When S-substituted IrSi(011) (Si-terminated, one Si → S, site depth 4.5 Å) (lattice constants ordered b < a < c) is calculated with RPBE on rescaled rev-vdW-DF2 geometries (remark: the same calculation in rev-vdW-DF2 missed its lab check on pure metals; a whole plane shifted sideways, so it may depend on the slab's size), the E_sub (S from H2S(g) − H2(g), Si to Si(s)) is 2.14 eV. When Ag_Rh in Rh(110) (site depth 5.2 Å) is calculated with RPBE on rescaled rev-vdW-DF2 geometries (remark: the same calculation in rev-vdW-DF2 missed its lab check on pure metals), the E_sub (Ag replacing Rh, solid Ag and Rh as references) is 1.11 eV. When Mo/Si-terminated tetragonal MoSi2(110) with one Mo atom at 4.6 Å depth replaced by P (phosphorus relaxes away from the ideal site) is calculated with BEEF-vdW on rescaled rev-vdW-DF2 geometries (remark: the same calculation in rev-vdW-DF2 missed its lab check on pure metals), the substitutional impurity formation energy (μ_P set by gaseous PH3 minus 3/2 H2, μ_Mo by bulk solid Mo) is 4.57 eV. We ran RPBE on rescaled rev-vdW-DF2 geometries on Cu_Ru in RuAl(110) (Al/Ru-terminated, site depth 4.2 Å) (remark: the same calculation in rev-vdW-DF2 missed its lab check on pure metals) and found that its E_sub (Cu replacing Ru, solid Cu and Ru as references) is 0.33 eV. We ran rev-vdW-DF2 on S in place of one Si atom in the top plane of the Co/Si-terminated CoSi(100) surface (S relaxes off the site) (remark: this method missed its lab check on pure metals; the clean slab may be magnetic) and found that its E_sub (S from H2S(g) − H2(g), Si to Si(s)) is -0.22 eV. We ran RPBE on rescaled rev-vdW-DF2 geometries on the Si-terminated C54 TiSi2(111) slab with In substituted at one Si site 3.1 Å below the surface (a < b < c setting) (remark: the same calculation in rev-vdW-DF2 missed its lab check on pure metals; the clean surface is partly reconstructed) and found that its substitutional impurity formation energy (μ_In set by gaseous InH3 minus 3/2 H2, μ_Si by bulk solid Si) is -0.08 eV and its impurity segregation energy, E(this site) − E(same site type 4.4 Å deep) is -0.13 eV. We ran r2SCAN+rVV10 on rescaled rev-vdW-DF2 geometries on stepped Ru(10-15) with one Ru atom at a depth of 0.8 Å replaced by Cu (remark: the same calculation in rev-vdW-DF2 missed its lab check on pure metals) and found that its E_sub (Cu replacing Ru, solid Cu and Ru as references) is 0.20 eV and its impurity segregation energy, E(this site) − E(same site type 3.9 Å deep) is -0.63 eV. When Ti_Ir in Ir(100) (site depth 3.8 Å) is calculated with RPBE on rescaled rev-vdW-DF2 geometries (remark: the same calculation in rev-vdW-DF2 missed its lab check on pure metals; the real surface reconstructs, unlike this one), the E_sub (Ti replacing Ir, solid Ti and Ir as references) is -2.32 eV. We ran RPBE on rescaled rev-vdW-DF2 geometries on Ti in place of one Ir atom 4.4 Å below the Al/Ir-terminated IrAl(110) surface (remark: the same calculation in rev-vdW-DF2 missed its lab check on pure metals) and found that its E_sub (Ti replacing Ir, solid Ti and Ir as references) is 1.53 eV. We ran rev-vdW-DF2 on Si_Ti in Ti(0001) (site depth 4.5 Å) (remark: this method missed its lab check on pure metals; magnetic, but relaxed without spin) and found that its E_sub (Si replacing Ti, solid Si and Ti as references) is -1.75 eV. We ran RPBE on rescaled rev-vdW-DF2 geometries on Hf_Pd in Pd(111) (site depth 2.3 Å) (remark: the same calculation in rev-vdW-DF2 missed its lab check on pure metals) and found that its E_sub (Hf replacing Pd, solid Hf and Pd as references) is -4.38 eV and its impurity segregation energy, E(this site) − E(same site type 4.5 Å deep) is -0.31 eV. We ran r2SCAN+rVV10 on rescaled rev-vdW-DF2 geometries on O in place of one Mo atom 2.4 Å below the Si-terminated Mo3Si(110) surface (O relaxes off the site) (remark: the same calculation in rev-vdW-DF2 missed its lab check on pure metals) and found that its E_sub (O from H2O(g) − H2(g), Mo to Mo(s)) is 2.73 eV and its impurity segregation energy, E(this site) − E(same site type 4.1 Å deep) is -0.22 eV. When stepped Mo(321) with one Mo atom at a depth of 2.3 Å replaced by Mn is calculated with BEEF-vdW on rescaled rev-vdW-DF2 geometries (remark: the same calculation in rev-vdW-DF2 missed its lab check on pure metals), the substitutional formation energy referenced to a free Mn atom and solid Mo is -2.90 eV. When P in place of one Zr atom 4.3 Å below the Si-terminated ZrSi2(021) surface (axes c < a < b, P relaxes off the site) is calculated with BEEF-vdW on rescaled rev-vdW-DF2 geometries (remark: the same calculation in rev-vdW-DF2 missed its lab check on pure metals), the substitutional impurity formation energy (μ_P set by gaseous PH3 minus 3/2 H2, μ_Zr by bulk solid Zr) is 4.10 eV. When Rh_Ni in NiAl(110) (Al/Ni-terminated, site depth 4.2 Å) is calculated with r2SCAN+rVV10 on rescaled rev-vdW-DF2 geometries (remark: the same calculation in rev-vdW-DF2 missed its lab check on pure metals), the Rh-for-Ni substitutional energy E_subst (reference states: pure solid Rh, pure ferromagnetic solid Ni) is -0.70 eV. When O_Al in Al(111) (site depth 2.4 Å) (oxygen relaxes away from the ideal site) is calculated with rev-vdW-DF2 (remark: this method missed its lab check on pure metals; metastable, as the impurity lies lower away from the site), the E_sub (O from H2O(g) − H2(g), Al to Al(s)) is -0.92 eV and the impurity segregation energy, E(this site) − E(same site type 4.7 Å deep) is -0.16 eV.